DFT results

| formula | space group | system | method | remark | highest zone-center phonon frequency [cm-1] |
|---|---|---|---|---|---|
| Zr2Rh3Si | R-3m, #166 | - | GGA-PBEsol | without LO-TO splitting | 408 |
| Zn3SnS2Se2 | Cmmm | - | GGA-PBEsol | without LO-TO splitting | 242 |
| POFCl2 | P2_1/c, #14 | at 4 GPa | rVV10 | without LO-TO splitting | 1262 |
| LiVTe2 | P63/mmc | +2% biaxial strain in the (0001) plane, other dimensions held | HSE | without LO-TO splitting | 326 |
| Mg2SrWO6 | C2/m, #12 | on the lattice of Cd2SrWO6 | r²SCAN | without LO-TO splitting | 782 |
| Hg6SSe2Te3 | P3m1, #156 | - | Stillinger-Weber (force field) | without LO-TO splitting | 322 |
| LiCu2BiS4 | I-42m, #121 | -1.5% biaxial strain in the (001) plane | GGA-PBEsol | without LO-TO splitting | 438 |
| rock-salt yttrium mononitride | Fm-3m, #225 | -1.5% uniaxial strain along [001] | PET-OMAD-S (machine-learned potential) | without LO-TO splitting | 289 |
| Ag2ZnSiSTe3 | Cm, #8 | - | r²SCAN | without LO-TO splitting | 439 |
| Sc2PN | P4/mmm, #123 | at 3 GPa | optB88-vdW | without LO-TO splitting | 460 |
| Mg2AgSb | Fm-3m, #225 | - | PET-MAD-S 1.6 (machine-learned potential) | without LO-TO splitting | 195 |
| AgHS | Aem2, #39 | -0.75% biaxial strain in the (100) plane | HSE06+D3 | without LO-TO splitting | 2561 |
| ordered InP0.4As0.4Sb0.2 | Cm, #8 | +1.6% uniaxial strain along [100] | GGA-PBEsol | without LO-TO splitting | 306 |
| TaAu2 | P63/mmc | - | GGA-PBEsol | without LO-TO splitting | 171 |
| SrCo2Pb2 | I4/mmm, #139 | - | SevenNet-0 (machine-learned potential) | doubtful: it relaxed to a cell whose proportions differ from the given one's by over 8%; without LO-TO splitting | 182 |
| GaAl5P6 | Pmm2, #25 | - | r²SCAN | without LO-TO splitting | 465 |
| Zn4S3Te | R3m | -4.5% uniaxial strain along [0001], other dimensions held | GGA-PBEsol | without LO-TO splitting | 357 |
| C15 NbCo2 | Fd-3m, #227 | - | SevenNet-0 (machine-learned potential) | without LO-TO splitting | 299 |
| Hf3TiIn | Imm2 | +2% uniaxial strain along [100] | GGA-PBEsol | without LO-TO splitting | 218 |
| MgCd2PClI2 | Pm | on the lattice of MgCd2AsClI2 | GGA-PBEsol | without LO-TO splitting | 347 |
| ordered Cs0.5Rb0.5Li2As0.5P0.5 | Pmm2, #25 | - | PET-MAD-S 1.6+D3(BJ) (machine-learned potential) | without LO-TO splitting | 479 |
| MgLaAgP2 | P3m1, #156 | on the lattice of MgLaAuP2 | PET-OMAD-S (machine-learned potential) | without LO-TO splitting | 312 |
| SrPtCu | P-6m2, #187 | - | vdW-DF-C09 | without LO-TO splitting | 224 |
| Rb3WO3F3 | R3, #146 | - | GGA-PBEsol | without LO-TO splitting | 899 |